Simulation summary

Compound & Symmetry & Case & Theory & Remark & Mean electron effective mass [m_e] \\
\hline
hexagonal ordered W$_{0.25}$Mo$_{0.75}$Se$_{2}$ & #187 & - & r2SCAN+rVV10 & - & 0.59 \\
monoclinic PbSnCs$_{2}$Cl$_{3}$Br$_{3}$ & #6 & at 1.5 GPa & LAK & - & 0.23 \\
rhombohedral YScO$_{3}$ & #161 & -1.5% axial strain in the [0001] direction & mBJ & doubtful & 2.92 \\
orthorhombic Cr$_{2}$OSI$_{2}$ & #25 & - & r2SCAN+rVV10 & doubtful & 1.45 \\
monoclinic ordered Sn$_{1.5}$Ge$_{0.5}$SiN$_{4}$ & #6 & -1.6% isotropic strain within the (010) plane & GGA-PBE & - & 0.25 \\
tetragonal Ga$_{6}$P$_{5}$As & #115 & +0.5% axial strain in the [100] direction & revPBE & - & 0.32 \\
tetragonal NbAlMg$_{4}$O$_{8}$ & #82 & shear strain of +3.38% between the [001] and [100] directions & GGA-PBE & - & 0.43 \\
monoclinic SiGe$_{2}$N$_{4}$ & #11 & shear strain of +4.5% between the [001] and [010] directions & GGA-PBEsol & - & 0.32 \\